Simulation summary

We ran r2SCAN+rVV10 on Cl2 adsorbed on bare hexagonal La2O3(0001) (coverage 0.83 per nm², intact) (remark: not checked against measurements; partly dissociated, with a bond stretched by over 18%) and found that its adsorption energy (negative if bound) is -1.23 eV.